Computed values

Crystal; Space group; Case; Theory; Remark; Result
RhAu2Zn3; P4/mmm; -; PBEsol; -; volume 14.6 Å³ per atom
Sr2LaYAg2Se6; Cm; -; PBEsol; -; "density 5.814 g/cm³; mean distance to the nearest neighbour 2.809 Å; lattice constant a 18.23 Å; lattice constant b 4.141 Å; lattice constant c 8.504 Å; β of the conventional cell 103.6 °"
TaNi3; Fmmm; -; SCAN+rVV10; -; density of states within about 0.4 eV of the Fermi level 0.412 states/eV per atom
MoAlO₄; Cmmm, no. 65; lattice fixed to that of MoInO₄; MGGAC; -; calculated band gap 0.93 eV
YNbGa; P4/nmm, no. 129; lattice fixed to that of YNbSi; OFR2; -; density of states within about 0.2 eV of the Fermi level 0.663 states/eV per atom
GaAlBAs₃; P3m1, no. 156; -; PBEsol; doubtful: the gap is so narrow that the bands may be inverted; mean electron mass 0.09 electron masses
Pt₅Pd; Cmmm, no. 65; -; PBEsol; -; volume 14.9 Å³ per atom
Cd₂HfZn₃; P4/mmm, no. 123; -; HSE06; -; energy of formation -0.03 eV per atom